Within RPBE//r²SCAN+rVV10, the reaction Hf* + PEt3(g) → Hf(PEt3)* at a top Hf atom (originally bonded to 6 F; already out on the surface, 6.3 Å from its lattice site) on fluorinated (-111)-oriented slab of monoclinic HfO2 with 18.3 × 10¹⁴ fluorine atoms per cm² (in a rebuilt form of the surface, 1.31 nm² cell) (remark: not checked against measurements; the surface has many rebuilt forms, and lower ones may exist; the surface is metastable, as it has a lower form) is found to have a ligand uptake energy (negative = exothermic) of -0.31 eV.
The reaction Al(NH3)* + NH3(g) → Al(NH3)2* at a top Al atom (originally bonded to 5 F) on α-AlF3(11-20) (1.39 nm² cell) was studied in rev-vdW-DF2//r²SCAN+rVV10 (remark: not checked against measurements; a state may be metastable), where its ligand uptake energy (negative = exothermic) equals -1.30 eV.
Within HSE06-D3(BJ)//r²SCAN+rVV10, the reaction Zr(OCH3)* + F* + CH3OH(g) → Zr(OCH3)2* + HF(g) at the added Zr atom (originally bonded to 6 F) on β-ZrF4(100) with one added ZrF4 unit (1.54 nm² cell) (remark: not checked against measurements; a state may be metastable) is found to have a ligand uptake energy (negative = exothermic) of 0.07 eV.
The reaction Mn* + Cl* + H(Me2amd)(g) → Mn(Me2amd)* + HCl(g) (Me2amd = N,N'-dimethylacetamidinate) at a top Mn atom (originally bonded to 5 Cl) on MnCl2 (10-14) (1.58 nm² cell) was studied in rev-vdW-DF2//r²SCAN+rVV10 (remark: not checked against measurements), where its ligand uptake energy (negative = exothermic) equals 0.41 eV.
Within r²SCAN+rVV10, the reaction Ga(C2H5)2* + F* + C2H6(g) → Ga(C2H5)3* + HF(g) at the added Ga atom (originally bonded to 6 F) on GaF3(01-12) with one added GaF3 unit (2.01 nm² cell) (remark: not checked against measurements; a state may be metastable) is found to have a ligand uptake energy (negative = exothermic) of 1.88 eV.
The reaction Y* + F* + Ga(NMe2)3(g) → Y(NMe2)* + GaF(NMe2)2(g) at a top Y atom (originally bonded to 3 O and 3 F) on fluorine-terminated bixbyite-type Y2O3(111) with a F surface density of 3.1 nm⁻² (1.94 nm² cell) was studied in RPBE//r²SCAN+rVV10 (remark: not checked against measurements), where its ligand uptake energy (negative = exothermic) equals 1.69 eV.